We ran r2SCAN on Nb diffusion in bulk Ru (remark: this method missed its lab check) and found that its ΔE$_{sub}$ of Nb relative to the most stable Nb state there is 0.00 eV and its substitutional niobium–ruthenium vacancy pair energy relative to the most stable niobium state there is 2.68 eV.